Calculated properties

Within r²SCAN+rVV10, K<sub>7</sub>O<sub>2</sub>Br<sub>3</sub> [I4/mmm, no. 139] is found to have an E(VB) − E(VB−1) of 0.00 eV.
Within r2SCAN, Li<sub>3</sub>LuS<sub>3</sub> [R-3, no. 148] is found to have an E(VB) − E(VB−1) of 0.09 eV.
Within r²SCAN+rVV10, Cs<sub>3</sub>KOBr<sub>2</sub> [Immm, no. 71] is found to have an E(VB) − E(VB−1) of 0.49 eV.
Within r²SCAN+rVV10, RbTlS<sub>4</sub> [P1, no. 1] is found to have an E(VB) − E(VB−1) of 0.20 eV.
Within r2SCAN, LiSrAl<sub>3</sub>N<sub>4</sub> [P-1, no. 2] is found to have an E(VB) − E(VB−1) of 0.16 eV.
Li<sub>4</sub>Dy<sub>3</sub>ScS<sub>8</sub> [R-3m, no. 166] was studied in r2SCAN, where its E(VB) − E(VB−1) equals 0.01 eV.
C<sub>7</sub>H<sub>4</sub>N<sub>2</sub>O<sub>2</sub> [P2<sub>1</sub>2<sub>1</sub>2<sub>1</sub>, no. 19] was studied in r²SCAN+rVV10, where its E(VB) − E(VB−1) equals 0.00 eV.
Within r²SCAN+rVV10, Ga<sub>4</sub>Sb<sub>3</sub>As [P-43m, no. 215] is found to have an E(VB) − E(VB−1) of 0.00 eV.
Within r2SCAN, Ba<sub>2</sub>BiVO<sub>6</sub> [Cmc2<sub>1</sub>, no. 36] is found to have an E(VB) − E(VB−1) of 0.57 eV.
CaBi<sub>2</sub>O<sub>3</sub>(TeO<sub>3</sub>) [R3, no. 146] was studied in r2SCAN, where its E(VB) − E(VB−1) equals 0.82 eV.
Ba3H5Br [Cmcm] was studied in r2SCAN, where its E(VB) − E(VB−1) equals 0.12 eV.
Within r2SCAN, Nd<sub>10</sub>S<sub>19</sub> [P4<sub>2</sub>/n, no. 86] is found to have an E(VB) − E(VB−1) of 0.00 eV.
Fr<sub>3</sub>PaSe<sub>4</sub> [Cmmm, no. 65] was studied in r²SCAN+rVV10, where its E(VB) − E(VB−1) equals 0.44 eV.
K<sub>2</sub>NaIrO<sub>6</sub> [Fm-3m, no. 225] was studied in r2SCAN, where its E(VB) − E(VB−1) equals 0.00 eV.
RbUO<sub>2</sub>(AsO<sub>4</sub>) [C2/c, no. 15] was studied in r2SCAN, where its E(VB) − E(VB−1) equals 0.07 eV.
Y<sub>2</sub>P<sub>4</sub>O<sub>13</sub> [C222<sub>1</sub>, no. 20] was studied in r2SCAN, where its E(VB) − E(VB−1) equals 0.00 eV.
Within r2SCAN, ZnTeO<sub>3</sub> [P2<sub>1</sub>/c, no. 14] is found to have an E(VB) − E(VB−1) of 0.00 eV.
C6H8Br2HgN2 [P-1] was studied in r²SCAN+rVV10, where its E(VB) − E(VB−1) equals 0.02 eV.
Within r2SCAN, rhombohedral Zn<sub>3</sub>B<sub>7</sub>O<sub>13</sub>Cl boracite is found to have an E(VB) − E(VB−1) of 0.00 eV.
AgTeO3 [P21/m] was studied in r2SCAN, where its E(VB) − E(VB−1) equals 0.00 eV.
Within r²SCAN+rVV10, C11H8Br2 [P-1] is found to have an E(VB) − E(VB−1) of 0.19 eV.
Within r2SCAN, Li₃LuAs₂ [P3̄m1, no. 164] is found to have an E(VB) − E(VB−1) of 0.27 eV.
Within r2SCAN, KBe<sub>2</sub>(BO<sub>3</sub>)F<sub>2</sub> [R32, no. 155] is found to have an E(VB) − E(VB−1) of 0.00 eV.
Within r2SCAN, Rb<sub>3</sub>CaPb<sub>2</sub>F<sub>9</sub> [P-3m1, no. 164] is found to have an E(VB) − E(VB−1) of 1.97 eV.
PbThTe<sub>3</sub> [P2<sub>1</sub>/m, no. 11] was studied in r²SCAN+rVV10, where its E(VB) − E(VB−1) equals 0.59 eV.
CuGaCl<sub>4</sub> [Pna2<sub>1</sub>, no. 33] was studied in r2SCAN, where its E(VB) − E(VB−1) equals 0.00 eV.
Ba<sub>2</sub>SrSi<sub>6</sub>O<sub>12</sub>N<sub>2</sub> [P-3, no. 147] was studied in r2SCAN, where its E(VB) − E(VB−1) equals 0.01 eV.
Within r²SCAN+rVV10, KC<sub>6</sub>OF<sub>5</sub>·2H<sub>2</sub>O [C2/c, no. 15] is found to have an E(VB) − E(VB−1) of 0.57 eV.
PbHgF<sub>6</sub> [R-3, no. 148] was studied in r2SCAN, where its E(VB) − E(VB−1) equals 0.00 eV.
TlSrTeI [R3m, no. 160] was studied in r²SCAN+rVV10, where its E(VB) − E(VB−1) equals 0.37 eV.
C<sub>8</sub>H<sub>7</sub>ClN<sub>2</sub> [C2/c, no. 15] was studied in r²SCAN+rVV10, where its E(VB) − E(VB−1) equals 0.00 eV.
Within r2SCAN, Ag<sub>2</sub>Zr(BO<sub>3</sub>)<sub>2</sub> [C2/m, no. 12] is found to have an E(VB) − E(VB−1) of 0.07 eV.